formula	system	method	remark	C_Q(⁷¹Ga) [MHz]	quadrupole asymmetry parameter η
amorphous InGaZnO4 of low density (5.24 g/cm³)	Ga atom (bonded to 4 O; 3.61 Å from the defect) at an O vacancy (charge 0; the missing O was bonded to 1 Ga and 2 Zn; nearest metals Zn at 1.4 Å, Zn at 1.6 Å, Ga at 1.6 Å, Zn at 3.5 Å and Ga at 3.6 Å)	r²SCAN	such values missed their lab check; a learned potential made the glass; the sign means little, as η is near 1	19.6	0.98